Calculated properties

(111) face of TiN with NH filling all positions of the missing next nitrogen layer, surface Ti atom (bonded to 3 N, and to 2 O of the adsorbate; 0.9 Å above the adsorbate-free surface's top heavy atom) beside intact adsorbed RuO4, θ = 1.08 nm⁻² / RPBE ΔSCF on r²SCAN+rVV10 geometries (remark: its lab check passed, but had no case like this; an idealized termination; its calibration, in a metal, may not carry over; a bond of the surface opens) / core-level Ti 2p3/2 binding energy (from the Fermi level, calibrated to one measured line) 455.56 eV
bare m-ZrO₂(1̄11) surface, surface Zr atom (bonded to 6 O, and to Cl of the adsorbate; 0.8 Å below the adsorbate-free surface's top heavy atom; one of 3 alike) beside the adsorbed product of the step SiCl3* → SiCl2* + Cl* (earlier: Si2Cl6 dissociates at its bond to SiCl3; SiCl3 = trichlorosilyl), θ = 0.75 nm⁻² / HSE06 ΔSCF on r²SCAN+rVV10 geometries (remark: its lab check passed, but had no case like this; its calibration, in a metal, may not carry over; the product may have lower forms; less sure for a transition metal in a compound) / core-level Zr 3d5/2 binding energy (from the vacuum level of the adsorbate-free surface, calibrated to one measured line) 186.64 eV
gaseous TaO2I, name: iododioxotantalum / binary-encounter-Bethe (BEB) theory on G0W0 levels//ωB97X-D3(BJ) (remark: not checked against measurements) / total electron-impact ionization cross section at 100 eV 12.5 Å² / total electron-impact ionization cross section at 200 eV 9.93 Å² / total electron-impact ionization cross section at 500 eV 5.87 Å² / total electron-impact ionization cross section at 1000 eV 3.57 Å²
a Ge dangling bond (backed by two Ge and one O) near the interface of Al2O3 on Ge(001), 0.3 Å into the Ge from interface 2, the lower (001) face of Ge against Al2O3, total charge 0, reaction: Ge-H → bare Ge + H on a nearby anion / r²SCAN + harmonic transition-state theory (remark: one path at one site in one model; only H's modes are counted; no tunnelling; not checked against measurements) / kinetic isotope effect on the forward rate, hydrogen over deuterium (at 125 °C) 2.2 / kinetic isotope effect on the forward rate, hydrogen over deuterium (at 400 °C) 1.7
amorphous In-Zn oxide (In:Zn = 1:1), Zn atom (bonded to 4 O and 1 H; to 4 O without the defect; 1.83 Å from the defect) at interstitial H (charge -1; as H on metal; nearest metals Zn at 1.7 Å, Zn at 1.8 Å, Zn at 2.8 Å, Zn at 3.1 Å and In at 3.5 Å) / DFT (r2SCAN) (remark: not checked against measurements; a learned potential made the glass; usually not the lowest form at this charge; without the cell's charged background, about 0.2 eV higher per unit of positive charge; with the core hole its sign may differ) / initial-state Zn 1s binding-energy shift (relative to its element's mean in the defect-free film) 0.07 eV / initial-state Zn 1s binding-energy shift (relative to the same atom without the defect) -0.01 eV
clean Ir(111), ordered monolayer of the sulfonic acid C4H10O3S (R-SO3H → RSO3* + ½ H2, R = butyl), 5.24 molecules/nm², 1 per cell / rev-vdW-DF2 (remark: not checked against measurements) / work function of the uncoated surface 5.79 eV
the aqueous cleavage of the Zr-O bond of Zr(OH)3-OZr(OH)3 (a cluster model of ZrO2) by water, 6 further explicit waters, in pure water, hydrolysis / ωB97M-V/SMD//B3LYP-D4 (remark: this method missed its lab check; the change with temperature is unreliable; the metal has fewer neighbors than in many solids, so may react far more easily than its film; the metal may hold too few waters; ωB97M-V's barriers on metals are below measured ones; forms with a further bridge, which can be much lower, were left out) / Gibbs energy barrier at 80 °C (largest rise from the reactants or any minimum reached first) 47.6 kJ/mol / log10 of the Eyring rate per bond in s⁻¹ (80 °C, in pure water) 5.8 / Gibbs energy barrier at 160 °C (largest rise from the reactants or any minimum reached first) 49.7 kJ/mol / log10 of the Eyring rate per bond in s⁻¹ (160 °C, in pure water) 7.0
Ga dangling bond (backed by three N) with added NH2 near the interface of Al2O3 on Al0.25Ga0.75N(0001), at a depth of 0.8 Å in Al₀.₂₅Ga₀.₇₅N, measured from interface 1 between its Ga face (0001) and Al₂O₃ / hybrid DFT (HSE06) (remark: one site in one model; shallow levels aren't counted; a lower structure may be missing; the passivant also bonds to other atoms; its depth differs with its charge) / stable charge with the Fermi level at the VBM of Al0.25Ga0.75N 2 e / stable charge with the Fermi level at the CBM of Al0.25Ga0.75N 0.00 e
gaseous Si(O)H, name: hydridooxosilicon / binary-encounter-Bethe (BEB) theory on G0W0 levels//ωB97X-D3(BJ) (remark: not checked against measurements) / total electron-impact ionization cross section at 70 eV 5.34 Å² / total electron-impact ionization cross section at 100 eV 5.18 Å² / total electron-impact ionization cross section at 200 eV 4.12 Å² / total electron-impact ionization cross section at 500 eV 2.42 Å² / total electron-impact ionization cross section at 1000 eV 1.47 Å²
clean Mo(110), band of the Si-C stretch of CH3 bonded to Si (one mode per cell) at the reacting site before the step F* + SiMe3* → SiMe3F (earlier: SiMe3F dissociates at its bond to F), lateral cell size 1.1 nm² / rev-vdW-DF2 (remark: such values missed their lab check in r2SCAN+rVV10) / harmonic wavenumber 644 cm-1
reaction Rh(acac)(CO)₂* → Rh(CH₃C(O)CHC(CH₂)O)(CO)₂* + H* on Rh(111) precovered with 11.4 Al per nm², 1.57 nm² cell, acac: acetylacetonate / rev-vdW-DF2 (remark: this method missed its lab check on clean surfaces' barriers; the surface itself rearranges; a bond is so stretched that an adsorbate may be little more than its pieces; it may split as it lands; the layer has a lower arrangement that the search missed; the search may have missed a lower arrangement of the layer; further bonds break past the saddle) / activation barrier from the adsorbed reactant 1.29 eV
sublimation In2(C5H10N)2(Me)4(s) → In2(C5H10N)2(Me)4(g) (C5H10N has SMILES [NH-]C1CCCC1), molecular crystal, space group P21, hypothetical packing copied from the Al analogue / rev-vdW-DF2 (remark: this method missed its lab check on differences between like compounds; the real compound may be bridged, and far less volatile; this functional's sublimation energies depend on the pseudopotentials) / static sublimation energy (no vibrations) 127.3 kJ/mol / sublimation enthalpy at 298 K 122.1 kJ/mol / energy to separate the crystal into unrelaxed molecules 134.2 kJ/mol / energy change of a free molecule on relaxing from its shape in the crystal -6.9 kJ/mol
interstitial hydrogen in amorphous indium tin zinc oxide (In:Sn:Zn = 4:1:1), charge -1 (hydroxyl), O–In bond lengths 2.23, 2.24 and 2.57 Å, H to next O 2.46 Å / DFT (r2SCAN) (remark: a learned potential made the glass; this method's wavenumbers just missed their lab check) / harmonic O-H stretch wavenumber 3706 cm-1 / O-H bond length 0.968 Å / Bader charge of H 0.55 e
cubic SrTiO3 (Pm-3m) with Sb on 6.25% of the Ti sites (1.0×10²¹ cm⁻³), periodic array of neutral dopants, at the undoped r2SCAN lattice, no spin-orbit coupling / HSE06 on r²SCAN geometries (remark: this method missed its lab check; forms that distort the whole host were lower) / optical effective mass (undoped host with as many electrons in rigid bands) 0.692 m_e / unscreened plasma energy (undoped host with as many electrons in rigid bands) 1.45 eV
N₂O* → N₂* + O* on Ru(0001) at a DMPD precoverage of 1.3 nm⁻², 1.59 nm² cell, dmpd: 2,4-dimethylpentadienyl / harmonic transition-state theory on r²SCAN+rVV10//rev-vdW-DF2 (remark: the same calculation in rev-vdW-DF2 missed its lab check on clean surfaces' barriers) / log10 of the forward rate constant in s⁻¹ (200 °C) 11.4 / log10 of the forward rate constant in s⁻¹ (300 °C) 11.8 / log10 of the forward rate constant in s⁻¹ (400 °C) 12.0 / log10 of the backward rate constant in s⁻¹ (300 °C, per site at unit coverages) -13.1 / log10 of the reaction probability per collision from the gas (300 °C, if the layer doesn't block it) 0.0
In on Al's site near the interface of Al2O3 on As-terminated In0.5Ga0.5As(001), 0.2 Å into the amorphous Al2O3 from interface 1, the upper As-terminated (001) face of In0.5Ga0.5As against Al2O3, at a site bonded to 1 As + 4 O / HISS (remark: one site in one model; shallow levels aren't counted; includes a wider rearrangement of the stack) / stable charge with the Fermi level at the VBM of In0.5Ga0.5As 0.00 e / stable charge with the Fermi level at the CBM of In0.5Ga0.5As -2 e
a-InGaZnO (In:Ga:Zn = 10:1:1) with one O atom replaced by F, at the oxygen site with four indium nearest neighbours at 2.09, 2.15, 2.26 and 2.42 Å prior to defect formation / DFT (r2SCAN) (remark: a learned potential made the glass; not checked against measurements; one site in one model; one of its charges may have a lower form; in a larger cell the conduction band may take its electrons; the ion has left its site, so it's more like an interstitial near a neutral vacancy) / transition level below conduction band (+1/-1) -1.13 eV
amorphous HfO2 with 6.7 F per nm², Cl atom (bonded to Zr, and to Hf of the surface; one of 2 alike) of intact adsorbed ZrCl4, coverage 0.84 per nm² / r²SCAN ΔSCF on r²SCAN+rVV10 geometries (remark: its lab check passed, but had no case like this; one small patch, and a learned potential made the glass; the surface is metastable, as it has a lower form; a bond of the surface opens) / core-level Cl 2p3/2 binding energy (from the vacuum level of the adsorbate-free surface, calibrated to one measured line) 204.92 eV
α-cristobalite SiO2(101) with 4.9 single silanols per nm², reaction Mg-O-H* + Ti(OMe)4 → Mg-O-Ti(OMe)3* + MeOH (next cycle's ligand exchange; following O-H* + MgCp2 → O-Mg(C5H5)* + CpH and then O-Mg(C5H5)* + H2O → O-Mg(OH)* + CpH; the grafted Mg is bonded to two O and one OH of the surface), 1.63 nm² cell / HSE06-D3(BJ)//r²SCAN+rVV10 (remark: r2SCAN+rVV10 missed its lab check on barriers; the starting surface has a lower form) / activation barrier (from the adsorbed state) 0.83 eV / transition-state energy (relative to the separated reactants) -1.23 eV / reverse barrier (from the adsorbed products) 0.47 eV / overall barrier (largest rise from any state to a later one, desorption included) 1.14 eV
amorphous oxide with a metal composition of In:Ga:Zn = 1:3:2, Zn atom (bonded to 5 O at 1.93 to 2.23 Å), pristine, quenched model 6 / DFT (r2SCAN) (remark: such values missed their lab check; a learned potential made the glass) / quadrupole coupling C_Q of ⁶⁷Zn -22.0 MHz / field-gradient asymmetry η 0.57
amorphous oxide with a metal composition of In:Ga:Zn = 2:1:2, In atom (with a share of the trapped electrons; neighbours O at 2.11, 2.13, 2.14 and 2.39 Å; nearest metal Ga at 3.00 Å; 1.9 Å from the defect) at an O vacancy (charge 0; the missing O was bonded to 2 In and 2 Ga; nearest metals In at 1.9 Å, Ga at 2.1 Å, Ga at 2.2 Å, In at 2.4 Å and Zn at 2.9 Å) / LAK on r²SCAN geometries (remark: such values missed their lab check, which had only other elements; a learned potential made the glass; it may ionize in a larger cell) / quadrupole coupling C_Q of ¹¹⁵In -78 MHz / field-gradient asymmetry η 0.12
CH3CH(CH3)CH3 adsorbed on Al-terminated γ-TiAl(110) precovered with 4.4 Al(CH3) per nm², simulation cell of 1.37 nm² in the surface plane / rev-vdW-DF2 / C-C bond length within the adsorbate 1.53 Å
a free-standing (100) film of 7 cation layers cut from rock salt (Fm-3m) MgO, 3×3 cell, bare, doped with 1 Sr for Mg per 79 Å² cell, dopants in the second cation layer / PBEsol on r²SCAN+rVV10 geometries (remark: not checked against measurements) / solution energy (taking up rock-salt SrO and giving off rock-salt MgO) 2.500 eV per Sr / change on doping in the vacuum-level step (face near the dopants minus far face) 0.04 eV
4H-SiC (0001) surface with all dangling bonds capped by H, reaction SiH4(g) + H* → SiH3* + H2(g) (exchange with a surface group; the molecule's Si atom gives one of its own H atoms to the leaving group, and takes the surface's) at a surface Si atom, 0.98 nm² slab cell / ωB97M-V//r²SCAN+rVV10 with a CCSD(T) cluster correction (remark: not checked against measurements; the path's product lies well above the lowest) / reaction energy (from the separated reactants to the separated products) 1.94 eV / reaction energy (from the separated reactants to the adsorbed products, before desorption) 1.89 eV / desorption energy of the gaseous product 0.05 eV
the second transition state in the aqueous cleavage of the Sc-N bond of Sc(OH)F(H2O)-NHSc(OH)2(H2O) (a cluster model of ScN) by H2O2 (keeping its O-O bond), 3 further explicit waters, etchant at 1 mol/L, a path on which the metal first binds the new group; at this point: Sc-N breaks and H transfer / ωB97M-V/SMD//B3LYP-D4 / Sc-N Wiberg bond order (bond to the leaving group) 0.13 / intrinsic atomic orbital charge on the central Sc 1.43 e / intrinsic atomic orbital charge on the leaving N -1.00 e
HZO in Pc, lanthanum-vacancy pair (La(Zr)–V(O)), O position, neighbour shell 1 Hf + 2 Zr averaging 2.11 Å, spin moment 0 μB at q = -1, 1 μB at q = -2 / DFT (r2SCAN) (remark: one charge is never the lowest (negative U); from an extrapolated curve; such barriers missed their lab check, and real ones can be far lower) / classical capture barrier from the configuration-coordinate curves (electron capture at charge -1) 0.14 eV / Marcus capture barrier (electron capture at charge -1) 0.15 eV
Ge on Si's site near the interface of SiO2 on Si0.75Ge0.25(001) strained to Si, site in the amorphous SiO₂ film, 1.6 Å off interface 2, CN = 4 (O) / DFT (r2SCAN) (remark: one site in one model; shallow levels aren't counted) / stable charge across the gap of Si0.75Ge0.25 0.00 e
reaction Ni(iPr-amd)2(g) → Ni(s) + 2 CH3CH(CH3)NCHCH3(g) + 2 C2H2(g) + 2 HCN(g) + 3 H2(g), iPr-amd: N,N'-diisopropylacetamidinate / RPBE//rev-vdW-DF2 (remark: this method missed its lab check, putting depositions too far uphill) / electronic reaction energy 7.41 eV / reaction free energy with each gas at 1 bar (200 °C) 0.29 eV / reaction free energy with each gas at 1 bar (300 °C) -0.95 eV / reaction free energy with each gas at 1 bar (400 °C) -2.19 eV
amorphous oxide with a metal composition of In:Ga:Zn = 1:3:6, Ga atom (with a share of the trapped electrons; neighbours O at 1.85, 1.88 and 1.90 Å; nearest metal Zn at 2.38 Å; 2.46 Å from the defect) at an O vacancy holding one H (charge -1; as H on metal; the missing O was bonded to 2 Ga and 1 Zn; nearest metals Ga at 1.7 Å, Zn at 1.9 Å, Ga at 2.5 Å, Zn at 3.2 Å and Ga at 3.3 Å) / HSE06 ΔSCF on r²SCAN geometries (remark: not checked against measurements; a learned potential made the glass; it may ionize in a larger cell; metals trap two of the electrons, and in HSE06 such forms are almost never as stable as charge +1; without the cell's charged background, about 0.2 eV higher per unit of positive charge) / core-level Ga 2p binding-energy shift (relative to its element's mean in the defect-free film) -1.11 eV
indium phosphide in F4̄3m, Sn substituting for In at the P core of a 90° Shockley partial, Burgers vector 1/6⟨112⟩, line along ⟨110⟩, glide plane (111), core structure: glide set, with the double-period reconstruction, one defect per 16.7 Å of line / DFT (r2SCAN) / distance from Sn to its nearest atom (at the core, charge +1) 2.50 Å / Löwdin charge of Sn (at the core, charge +1) 0.60 e / distance of its best site from the core's centre (charge +1) 6.5 Å / excess Voronoi volume of its best site in the clean core (charge +1) -3.4 %
gas-phase oxidative addition Rh(MeCp) + CH4 → RhH(MeCp)(CH3) / ωB97X-D3(BJ) / Hirshfeld charge on the Rh in the first reactant 0.23 e / C-H distance (reacting bond in the second reactant) 1.10 Å / C-H Mayer bond order (reacting bond in the second reactant) 1.00 / Hirshfeld charge on the C in the second reactant -0.17 e
O vacancy with added S near the amorphous Al₂O₃/amorphous SiO₂ interface, at a depth of 0.6 Å in amorphous Al₂O₃ from interface 1 / HISS (remark: one site in one model; the glass itself may hold the carrier; includes a wider rearrangement of the stack; its depth differs with its charge; the same calculation in HSE06 missed its lab check) / transition level above valence band of amorphous Al2O3 (+3/+2) 0.89 eV